Calculated properties

At the PBEsol on HSE06 geometries level, chlorine substituting for carbon complexed with titanium substituting for silicon in 4H-SiC (4H polytype, charge +1, spin 1, on the quasi-cubic site of C and the quasi-cubic site of Si, about Cs symmetry, nucleus: C with 4 Si at 1.86 to 1.89 Å, 6.72 Å from the atom with the most spin, mean of 2 alike) (remark: the ground state is unsure) shows a ¹³C Fermi contact term a of 19.0 MHz, a dipolar part of the ¹³C hyperfine interaction, (A∥ − A$_{iso}$)/2 of 0.54 MHz and a Voronoi atomic spin population ρ of 0.016 electrons. According to HSE06, O on C's site next to Sn on C's site in C (Fd-3m) (charge +1, spin 1/2, about Cs symmetry, nucleus: C with 4 C at 1.49 to 1.55 Å, 1.49 Å from the atom with the most spin, mean of 2 alike) has a ¹³C Fermi contact term a of -24.1 MHz, a dipolar part of the ¹³C hyperfine interaction, (A∥ − A$_{iso}$)/2 of 1.93 MHz, a Voronoi atomic spin population ρ of 0.004 electrons, a s-orbital spin population in the atom's PAW sphere of -0.004 electrons and a net p-electron spin within the atom's projector augmented-wave sphere of -0.011 electrons.